Simulation summary

At the r2SCAN+D3 level, ZrTe3O8 (Ia-3) shows an ε∞ of 4.47.